Calculated properties

Crystal	Case	Method	Remark	Core-level Ru 3d5/2 binding energy (from the Fermi level, calibrated to one measured line) [eV]	Core-level Ru 3d5/2 binding-energy shift (relative to the substrate's own line) [eV]	Initial-state part of the Ru 3d5/2 shift (relative to the substrate's own line) [eV]	Final-state (screening) part of the Ru 3d5/2 shift (relative to the substrate's own line) [eV]
Ru(0001), with a quarter layer of O in hcp hollows (2×2)	surface Ru atom (bonded to 9 Ru, and to C of the adsorbate; 1.2 Å below the adsorbate-free surface's top heavy atom) beside intact adsorbed (2,4-dimethylpentadienyl)(ethylcyclopentadienyl)ruthenium, coverage 0.99 per nm²	r2SCAN ΔSCF on r2SCAN+rVV10 geometries	its lab check passed, but had no case like this	279.58	-0.41	-0.37	-0.04